Calculated properties

Task: estimate the Boltzmann equation in PET-MAD, on a structure that the potential relaxed and DFT didn't, with Y's mass set to 44 result for Y4Ni3ZrO14 [R-3m] (temperature: 300, grain: 50, mass of: Y, mass: 44.0).
Answer: average κ$_L$ at 300 K (MLIP, BTE, one element's mass modified) 4.47 W m-1 K-1, phonon thermal conductivity κ$_{ph}$ in the best heat-conducting direction at 300 K with the mass of one atomic species altered (Boltzmann transport, machine learning interatomic potential) 4.56 W m-1 K-1, phonon thermal conductivity κ$_{ph}$ in the lowest-κ direction at 300 K, from the Boltzmann equation with an ML potential and a modified mass for one element 4.42 W m-1 K-1, ratio of κ$_{ph}$ along the most conductive direction to that along the least conductive at 300 K with one element assigned a different mass (Boltzmann transport, ML force field) 1.03, MLIP-BTE mean phonon thermal conductivity κ$_{ph}$ at 300 K with no isotopic disorder and the atomic mass of one element replaced 4.48 W m-1 K-1 and average phonon linewidth-to-frequency ratio at 300 K from the Boltzmann transport equation using a machine-learned potential with the mass of one element altered 4.12 %